Calculated properties

Formula  System  Method  Remark  Result
SiH3CH3 adsorbed on Si-terminated Mo3Si(110) precovered with 3.7 PF3 per nm²  1.35 nm² cell  rev-vdW-DF2  this method missed its lab check on clean surfaces; the layer rearranges into a higher form than its reference, and a lower one may exist  adsorption energy ΔE<sub>ads</sub> (exothermic negative) -0.97 eV; ΔE<sub>ads</sub> relative to the clean surface (positive = weaker adsorption) 0.46 eV
SiH<sub>3</sub>(NiPr<sub>2</sub>)(ads) on Si<sub>0.5</sub>Ge<sub>0.5</sub>(100)-(2×1)-Cl, with two Cl per dimer, one on each atom  coverage 0.82 per nm², intact  HSE06-D3//r2SCAN+rVV10  not checked against measurements; one random arrangement of the alloy; at best metastable, as a reacted form is lower in r2SCAN+rVV10  adsorbate binding energy E<sub>b</sub> (more negative = stronger binding) -0.47 eV
RhCl(CO)<sub>2</sub> on the Al/Rh-terminated (110) surface of RhAl at an initial Cl coverage of 5.9 atoms nm⁻²  1.01 nm² cell  rev-vdW-DF2  this method missed its lab check on clean surfaces; an adsorbed state may be short-lived  adsorption energy ΔE<sub>ads</sub> (exothermic negative) -2.11 eV
HI adsorbed on Mo(110) with a precoverage of 1.8 CH<sub>2</sub>CHCHCH<sub>2</sub> nm⁻²  1.12 nm² cell  r2SCAN+rVV10//rev-vdW-DF2  the same calculation in rev-vdW-DF2 missed its lab check on clean surfaces; the layer has a lower arrangement that the search missed  adsorption energy ΔE<sub>ads</sub> (exothermic negative) -0.93 eV
SiH<sub>3</sub>Cl on Co/Si-terminated CoSi(100) + 3.2 Me-amd/nm² precoverage  1.56 nm² cell, Me-amd: N,N'-dimethylacetamidinate  rev-vdW-DF2  this method missed its lab check on clean surfaces; the surface itself rearranges; the layer rearranges into a higher form than its reference, and a lower one may exist; it may split as it lands; the layer has a lower arrangement that the search missed  adsorption energy ΔE<sub>ads</sub> (exothermic negative) -0.53 eV
RuCl4 adsorbed on Ru/Si-terminated CsCl-type RuSi(110) precovered with 12.3 H per nm²  0.97 nm² cell  rev-vdW-DF2  this method missed its lab check on clean surfaces; the surface itself rearranges; the layer rearranges into a higher form than its reference, and a lower one may exist  adsorption energy ΔE<sub>ads</sub> (exothermic negative) -2.00 eV; ΔE<sub>ads</sub> relative to the clean surface (positive = weaker adsorption) 2.35 eV
N<sub>2</sub>O adsorbate on Ir(111) precovered with ethylcyclopentadienyl at an areal density of 1.9 nm⁻²  1.61 nm² cell  RPBE//rev-vdW-DF2  the same calculation in rev-vdW-DF2 missed its lab check on clean surfaces  adsorption energy ΔE<sub>ads</sub> (exothermic negative) 0.18 eV
Si(OEt)4 adsorbed on hydroxylated β-Ga2O3(010), with 5.8 terminal OH and 5.8 bridging OH per nm²  coverage 0.73 per nm², intact  ωB97M-V//r2SCAN+rVV10  not checked against measurements  adsorbate binding energy E<sub>b</sub> (more negative = stronger binding) -1.23 eV